DFT results

PBEsol gives As substituting for Se in SnWS3Se (P3m1) ((0001)-oriented, in-plane biaxial strain of -1%, 1 of 4 sites doped) a computed HOMO-LUMO energy gap ΔE_HL of 0.000 eV.
WC gives the (110) facet of CsCl-type RhIn (Pm-3m) (9.0 Å thick film) (remark: doubtful: it includes the strain energy of another functional's geometry) a specific surface energy of 1.27 J m-2.